Simulation summary

Task: estimate the HSE result for V_O with added N near the a-SiO2/a-InGaZnO4 interface (model 2) (a-InGaZnO4 side of interface 1, d = 0.5 Å) (remark: one site in one model; one charge is only metastable; includes a wider rearrangement of the stack; an unsure charge correction; this method missed its lab check).
Answer: transition level above valence band of amorphous InGaZnO4 (+4/+3) 3.96 eV